[DFT (PBEsol)] rhombohedral BaCdSe2O6 (R-3): c13 = 42.07 GPa, c33 = 59.19 GPa, c44 = 20.22 GPa, Poisson's ratio (Voigt–Reuss–Hill average) = 0.336, speed of sound (longitudinal, polycrystalline) = 4.110 km s⁻¹, polycrystalline transverse sound velocity = 2.042 km s⁻¹
[r2SCAN meta-GGA] Hf2V2C3N (Pmmm): density of states within about 0.2 eV of the Fermi energy = 0.372 states/eV per atom